{"compound": "AlCd2AgS4", "space_group": "I-42m", "method": "PBEsol", "bulk modulus [GPa]": 67}
{"compound": "Sn4AgMg5", "space_group": "P4/mmm", "method": "PBEsol", "bulk modulus [GPa]": 48}